First-principles data

(110)-oriented La2NiSn4 surface (Amm2, no. 38), 4.8 Å film by GGA-PBEsol -> work function 3.40 eV
Ba3Tb2O5Cl2 (I4/mmm, no. 139), Lu dopant on a Tb site (Lu_{Tb}), 1 in 4 by HSE -> net spin moment of the cell 18 μB, largest spin moment on one atom 5.876 μB
Cr3Si (Pm-3n), Sn substituting for Si, 1 in 8 by PET-MAD-S 1.6 (machine-learned potential) -> substitution energy 3.09 eV
Sc3Co2Pd (P4/mmm) by r2SCAN+rVV10 -> energy of formation -0.55 eV/atom
NbIrCo4 (F-43m, no. 216) by HISS -> density of states within about 0.4 eV of the Fermi level 0.475 states/eV per atom, spin polarisation near the Fermi level -34.19 %, largest spin moment on one atom 2.127 μB
(100)-oriented SrScP surface (P4/nmm, no. 129), 22.9 Å film by MS1 -> density of states within about 0.2 eV of the Fermi level 0.755 states/eV per atom
CaYLuO4 (Cmc21, no. 36) by MACE-MPA-0 (machine-learned potential) -> transverse speed of sound in a polycrystal 2.775 km/s, elastic Debye temperature 384.7 K
(11-20)-oriented CaVB4 surface (P6/mmm, no. 191), 6.1 Å film by BEEF-vdW (remark: doubtful: it includes the strain energy of another functional's geometry) -> surface energy 2.40 J/m2
(110)-oriented Cu2GeSe3 surface (Cmc21, no. 36), 11.7 Å film by HSE -> surface energy 0.28 J/m2
(001)-oriented Zr2In surface (C2/m, no. 12), 20.7 Å film by GGA-PBEsol -> density of states within about 0.2 eV of the Fermi level 0.892 states/eV per atom
AlBN2 (R3m, no. 160), neutral B antisite on the Al site (B_{Al}), 52-atom cell by GW (G0W0@r2SCAN) -> calculated widest gap near the Fermi level 4.598 eV, calculated gap between filled and empty levels 4.598 eV
(100)-oriented CsNa2CuS2 surface (I4/mmm, no. 139), 9.9 Å film by HSE12 -> electron affinity 1.73 eV
NaCuF3 (Pnma) by PET-OMat-S (machine-learned potential) -> volume 12.2 Å³/atom
Fe5Ni (C2/m), (010) surface, 14.6 Å film by HSE03 (remark: not the ground state) -> net moment 2.55 μB/atom
TlGeVCl6 (P312, no. 149), Cd dopant on a Tl site (Cd_{Tl}), 16.7% Cd by LDA -> net spin moment of the cell 13 μB, largest spin moment on one atom 2.287 μB
(110)-oriented Ta3MoSi2 surface (Fmm2, no. 42), 4.3 Å film by GGA-PBEsol (remark: doubtful) -> work function 4.07 eV
BaGa (I4/mmm), Sn substituting for Ga, 25% Sn by r²SCAN -> lattice constant a 7.568 Å, lattice constant c 9.361 Å, mean distance from the doped site to its 2 nearest neighbours 2.820 Å, change in volume per atom 4.283 %
(100)-oriented NiHfAs2 surface (P4/nmm, no. 129), 3.8 Å film by LDA -> density of states within about 0.2 eV of the Fermi level 0.680 states/eV per atom
SrPd2SnAs (Cmme), Si substituting for As, 1 in 6 by r2SCAN-L -> density of states within about 0.4 eV of the Fermi level 0.487 states/eV per atom
Zr4Ta2Si5 (C2/m, no. 12) by GGA-PBEsol -> volume 19.1 Å³/atom
Ti5Al2N3 (R-3m, no. 166), neutral Ti vacancy (V_{Ti}) (site 1 of 3), 40-atom cell, from the pure elements by GGA-PBEsol -> defect formation energy 4.02 eV
AgHg2GaTe4 (I-42m), Sb substituting for Te, 1 in 16 by r²SCAN -> lattice constant a 6.424 Å, lattice constant c 12.76 Å, mean distance from the doped site to its 4 nearest neighbours 2.698 Å, change in volume per atom -0.377 %
Ba3Ru2NiO9 (P-3m1) by r²SCAN (remark: not the ground state) -> largest spin moment on one atom 1.730 μB
Rb2LiSb (Cmcm, no. 63) by rMGGAC -> median energy of the optical transitions 3.575 eV